Formula	Symmetry	Case	Method	Remark	Result
W4S3Se5	P3m1	biaxially strained by -2% in the (0001) plane	HSE06@PBE	-	computed bandgap 1.18 eV
MnCoAgSn	F-43m	-	SCAN	-	net magnetic moment μ 1.48 μB per atom
PbCdSe2	P3m1	-	rev-vdW-DF2	-	directionally averaged hole effective mass (harmonic mean) 0.737 mₑ
GaInNSb	R3m	-	rVV10	doubtful	average electron speed at the Fermi level 8.797 10⁵ m/s